Calculated properties

pair of neutral Ga and Mo atoms in vacuum, head-on approach along the lowest potential curve found, at the stated c.m. energy by scalar-relativistic PBE0 (remark: not checked against measurements) => distance of closest approach at 1 eV 1.992 Å, distance of closest approach at 3 eV 1.842 Å, distance of closest approach at 10 eV 1.605 Å, distance of closest approach at 30 eV 1.362 Å, distance of closest approach at 100 eV 1.081 Å, distance of closest approach at 300 eV 0.836 Å
an isolated pair of neutral V and Au atoms, lowest electronic state found, head-on collision, by centre-of-mass energy by scalar-relativistic CCSD(T) (remark: not checked against measurements) => distance of closest approach at 1 eV 1.867 Å, distance of closest approach at 3 eV 1.771 Å, distance of closest approach at 30 eV 1.356 Å, distance of closest approach at 100 eV 1.094 Å, distance of closest approach at 300 eV 0.866 Å, distance of closest approach at 1000 eV 0.644 Å
an isolated pair of neutral F and Ti atoms, lowest electronic state found, head-on collision, by centre-of-mass energy by scalar-relativistic CCSD(T) (remark: not checked against measurements) => distance of closest approach at 1000 eV 0.380 Å, distance of closest approach at 3000 eV 0.2338 Å
pair of neutral Cu and Os atoms in vacuum, head-on approach along the lowest potential curve found, at the stated c.m. energy by scalar-relativistic ωB97M-V (remark: not checked against measurements) => distance of closest approach at 300 eV 0.866 Å, distance of closest approach at 1000 eV 0.654 Å, distance of closest approach at 3000 eV 0.480 Å
homonuclear pair of neutral tantalum atoms in isolation, head-on approach along the lowest potential curve found, at the stated c.m. energy by scalar-relativistic Hartree-Fock (remark: not checked against measurements) => distance of closest approach at 300 eV 0.973 Å, distance of closest approach at 1000 eV 0.751 Å, distance of closest approach at 3000 eV 0.573 Å
pair of neutral S and Cr atoms in vacuum, head-on approach along the lowest potential curve found, at the stated c.m. energy by scalar-relativistic CCSD(T) (remark: not checked against measurements) => distance of closest approach at 1000 eV 0.4632 Å, distance of closest approach at 3000 eV 0.305 Å
pair of neutral Hg and Bi atoms in vacuum, head-on approach along the lowest potential curve found, at the stated c.m. energy by scalar-relativistic r²SCAN (remark: not checked against measurements) => distance of closest approach at 300 eV 1.081 Å, distance of closest approach at 1000 eV 0.819 Å, distance of closest approach at 3000 eV 0.611 Å
pair of neutral Nb and Ru atoms in vacuum, head-on approach along the lowest potential curve found, at the stated c.m. energy by scalar-relativistic CCSD(T) (remark: not checked against measurements) => distance of closest approach at 1 eV 1.588 Å, distance of closest approach at 3 eV 1.549 Å, distance of closest approach at 10 eV 1.457 Å, distance of closest approach at 30 eV 1.313 Å, distance of closest approach at 100 eV 1.107 Å, distance of closest approach at 300 eV 0.902 Å
pair of neutral Mg and Ga atoms in vacuum, head-on approach along the lowest potential curve found, at the stated c.m. energy by scalar-relativistic MP2 (remark: not checked against measurements) => distance of closest approach at 1 eV 2.112 Å, distance of closest approach at 3 eV 1.861 Å, distance of closest approach at 10 eV 1.494 Å, distance of closest approach at 30 eV 1.172 Å, distance of closest approach at 100 eV 0.890 Å, distance of closest approach at 300 eV 0.675 Å
pair of neutral Ne and Cs atoms in vacuum, head-on approach along the lowest potential curve found, at the stated c.m. energy by scalar-relativistic r²SCAN (remark: not checked against measurements) => distance of closest approach at 1000 eV 0.510 Å
pair of neutral S and Hf atoms in vacuum, head-on approach along the lowest potential curve found, at the stated c.m. energy by scalar-relativistic PBE0 (remark: not checked against measurements; lacks spin-orbit coupling, which matters here) => distance of closest approach at 1 eV 1.657 Å, distance of closest approach at 3 eV 1.612 Å, distance of closest approach at 10 eV 1.496 Å, distance of closest approach at 30 eV 1.313 Å, distance of closest approach at 100 eV 1.045 Å, distance of closest approach at 300 eV 0.809 Å
pair of neutral Ca and As atoms in vacuum, head-on approach along the lowest potential curve found, at the stated c.m. energy by scalar-relativistic MP2 (remark: not checked against measurements) => distance of closest approach at 1 eV 2.094 Å, distance of closest approach at 3 eV 1.902 Å, distance of closest approach at 10 eV 1.614 Å, distance of closest approach at 30 eV 1.324 Å, distance of closest approach at 100 eV 1.032 Å, distance of closest approach at 300 eV 0.768 Å
pair of neutral Sr and Cd atoms in vacuum, head-on approach along the lowest potential curve found, at the stated c.m. energy by scalar-relativistic CCSD(T) (remark: not checked against measurements) => distance of closest approach at 1 eV 2.752 Å, distance of closest approach at 3 eV 2.353 Å, distance of closest approach at 10 eV 1.879 Å, distance of closest approach at 100 eV 1.182 Å, distance of closest approach at 300 eV 0.927 Å, distance of closest approach at 1000 eV 0.684 Å
pair of neutral K and V atoms in vacuum, head-on approach along the lowest potential curve found, at the stated c.m. energy by scalar-relativistic MP2 (remark: not checked against measurements) => distance of closest approach at 10 eV 1.521 Å, distance of closest approach at 30 eV 1.237 Å, distance of closest approach at 100 eV 0.937 Å, distance of closest approach at 300 eV 0.709 Å, distance of closest approach at 1000 eV 0.481 Å, distance of closest approach at 3000 eV 0.3196 Å
pair of neutral Ne and Rh atoms in vacuum, head-on approach along the lowest potential curve found, at the stated c.m. energy by scalar-relativistic CCSD(T) (remark: not checked against measurements; less sure, as one determinant describes the pair poorly) => distance of closest approach at 3 eV 1.712 Å, distance of closest approach at 100 eV 0.922 Å
an isolated pair of neutral Mo and Rh atoms, lowest electronic state found, head-on collision, by centre-of-mass energy by scalar-relativistic MP2 (remark: not checked against measurements; less sure, as one determinant describes the pair poorly) => distance of closest approach at 300 eV 0.907 Å
pair of neutral Y and Cs atoms in vacuum, head-on approach along the lowest potential curve found, at the stated c.m. energy by scalar-relativistic PBE0 (remark: not checked against measurements) => distance of closest approach at 1000 eV 0.707 Å, distance of closest approach at 3000 eV 0.502 Å
an isolated pair of neutral Y and Hf atoms, lowest electronic state found, head-on collision, by centre-of-mass energy by scalar-relativistic MP2 (remark: not checked against measurements) => distance of closest approach at 300 eV 0.932 Å, distance of closest approach at 1000 eV 0.692 Å, distance of closest approach at 3000 eV 0.512 Å
pair of neutral Co and Mo atoms in vacuum, head-on approach along the lowest potential curve found, at the stated c.m. energy by scalar-relativistic LDA (remark: not checked against measurements) => distance of closest approach at 1 eV 1.519 Å, distance of closest approach at 3 eV 1.468 Å, distance of closest approach at 10 eV 1.357 Å, distance of closest approach at 30 eV 1.203 Å, distance of closest approach at 100 eV 0.994 Å, distance of closest approach at 300 eV 0.795 Å
pair of neutral Al and Se atoms in vacuum, head-on approach along the lowest potential curve found, at the stated c.m. energy by scalar-relativistic Hartree-Fock (remark: not checked against measurements) => distance of closest approach at 1000 eV 0.4823 Å, distance of closest approach at 3000 eV 0.3176 Å
pair of neutral Sc and Pt atoms in vacuum, head-on approach along the lowest potential curve found, at the stated c.m. energy by scalar-relativistic PBE0 (remark: not checked against measurements; lacks spin-orbit coupling, which matters here) => distance of closest approach at 1 eV 1.647 Å, distance of closest approach at 3 eV 1.594 Å, distance of closest approach at 10 eV 1.474 Å, distance of closest approach at 30 eV 1.302 Å, distance of closest approach at 100 eV 1.070 Å
pair of neutral Os and Pt atoms in vacuum, head-on approach along the lowest potential curve found, at the stated c.m. energy by scalar-relativistic CCSD(T) (remark: not checked against measurements; lacks spin-orbit coupling, which matters here) => distance of closest approach at 3 eV 1.797 Å, distance of closest approach at 10 eV 1.650 Å, distance of closest approach at 30 eV 1.463 Å, distance of closest approach at 100 eV 1.230 Å, distance of closest approach at 300 eV 1.008 Å
pair of neutral He and Ta atoms in vacuum, head-on approach along the lowest potential curve found, at the stated c.m. energy by scalar-relativistic ωB97M-V (remark: not checked against measurements; lacks spin-orbit coupling, which matters here) => distance of closest approach at 1 eV 1.711 Å, distance of closest approach at 3 eV 1.431 Å, distance of closest approach at 10 eV 1.168 Å, distance of closest approach at 30 eV 0.924 Å, distance of closest approach at 100 eV 0.665 Å
pair of neutral Ca and Tl atoms in vacuum, head-on approach along the lowest potential curve found, at the stated c.m. energy by scalar-relativistic PBE0 (remark: not checked against measurements; lacks spin-orbit coupling, which matters here) => distance of closest approach at 1 eV 2.371 Å, distance of closest approach at 3 eV 2.123 Å, distance of closest approach at 10 eV 1.796 Å, distance of closest approach at 30 eV 1.481 Å, distance of closest approach at 100 eV 1.151 Å